formula & symmetry & system & functional & remark & ¹⁴N quadrupole coupling constant e²qQ/h [MHz] & asymmetry parameter η \\
\hline
β-silicon nitride & No. 176 & substitutional yttrium on the silicon site, charge -2, spin 1/2, about Cs symmetry, nucleus: N with 2 Si at 1.62 to 1.65 Å and 1 Y at 2.11 Å, 2.11 Å from the atom with the most spin, mean of 2 alike & HSE06 & this charge is never the stable one; the sign means little, as η is near 1 & -1.56 & 0.93 \\